Formula & Space group & Functional & Remark & Result \\
\hline
MnNi2Al3 & P4/mmm & r²SCAN & doubtful & bulk modulus 130 GPa \\
Mg2Zn3O5 & I-4m2 & PBEsol & - & hole conductivity effective mass (directional harmonic mean) 0.908 m_0; GH 41.58 GPa; E_Hill 113.2 GPa; C11 214.5 GPa; C12 72.53 GPa \\
InGaAl2P4 & Amm2 & LDA & - & V/N 21.2 Å3/atom \\
In2SnSTe2 & P3m1 & PET-MAD-S 1.6 (machine-learned potential) & without LO-TO splitting & ω_max(Γ) 148 1/cm \\